Task: estimate the rSCAN result for HfPdNiAl (P$\bar{3}$m1).
Answer: density of states within about 0.2 eV of the Fermi level 0.519 states/eV per atom

Q: What does DFT-HSE06 give for Hf$_3$Ga$_2$ (P4/mbm)?
A: The density of states within about 0.2 eV of the Fermi level is 0.808 states/eV per atom.

Task: estimate the OFR2 result for Mo$_2$Al$_3$ (I4/mmm) (+2.4% equibiaxial strain in (001)).
Answer: density of states within about 0.2 eV of the Fermi level 0.492 states/eV per atom, energy relative to the unstrained cell 11.33 meV/atom and mean in-plane stress, positive in tension 5.272 GPa

Task: estimate the optB88-vdW result for NiAg5 (Cmmm).
Answer: density of states within about 0.2 eV of the Fermi level 0.371 states/eV per atom

Task: estimate the DFT-HSE06 result for EuZnIn (Imm2) (biaxially strained by +1.6% in the (001) plane, cell otherwise fixed).
Answer: density of states within about 0.2 eV of the Fermi level 0.304 states/eV per atom, spin polarisation near the Fermi level 31.46 %, largest spin moment on one atom 7.044 μB, energy relative to the unstrained cell 3.956 meV/atom and mean in-plane stress, positive in tension 1.417 GPa

Task: estimate the DFT-HSE06 result for Hf6CdBi2 (P-62m).
Answer: density of states within about 0.2 eV of the Fermi level 0.399 states/eV per atom

Q: What does mBEEF give for Li$_3$Y$_3$AgCuZn (P$\bar{6}$)?
A: The density of states within about 0.2 eV of the Fermi level is 0.890 states/eV per atom.

Task: estimate the DFT-PBEsol result for Nb3Ti2Mo2 (R-3m).
Answer: density of states within about 0.2 eV of the Fermi level 1.154 states/eV per atom, shear modulus (Hill average) 52.97 GPa, Young's modulus (Hill average) 144.8 GPa, elastic constant C11 249.8 GPa, elastic constant C12 151.7 GPa and elastic constant C13 135.9 GPa

Q: What does DFT-PBEsol give for SrNiRuSn$_2$ (P4/nmm)?
A: The density of states within about 0.2 eV of the Fermi level is 0.649 states/eV per atom.

Q: What does DFT-r2SCAN give for RuVCoGa (F-43m)?
A: The density of states within about 0.2 eV of the Fermi level is 0.583 states/eV per atom, the mean Fermi velocity is 2.431 10⁵ m/s, the spin polarisation near the Fermi level is 91.82 % and the largest spin moment on one atom is 1.151 μB.

Task: estimate the DFT-r2SCAN result for Hf2IrSi2 (P4/mbm) (+4.5% shear strain between [100] and [001]).
Answer: density of states within about 0.2 eV of the Fermi level 0.379 states/eV per atom, energy relative to the unstrained cell 13.58 meV/atom and shear stress 5.919 GPa

Q: What does DFT-HSE06 give for rutile MoO$_2$ (P4$_2$/mnm) (+0.75% equibiaxial strain in (110))?
A: The density of states within about 0.2 eV of the Fermi level is 0.081 states/eV per atom, the spin polarisation near the Fermi level is 100 % and the largest spin moment on one atom is 1.407 μB.

Q: What does DFT-HSE06 give for Co2B3 (P63/mmc) (on the lattice of Ru2B3)?
A: The density of states within about 0.2 eV of the Fermi level is 0.495 states/eV per atom.

Q: What does DFT-HSE06 give for La$_2$Pd$_2$Cd (P4/mbm) (remark: doubtful)?
A: The density of states within about 0.2 eV of the Fermi level is 0.578 states/eV per atom.

Q: What does DFT-HSE06 give for MoRh2 (I4/mmm)?
A: The density of states within about 0.2 eV of the Fermi level is 0.510 states/eV per atom, the mean Fermi velocity is 7.453 10⁵ m/s, the shear modulus (Hill average) is 150.6 GPa, the Young's modulus (Hill average) is 384.4 GPa, the elastic constant C11 is 552.4 GPa and the elastic constant C12 is 130.3 GPa.

Q: What does DFT (LDA) give for α-SnO (P4/nmm)?
A: The density of states within about 0.2 eV of the Fermi level is 0.067 states/eV per atom.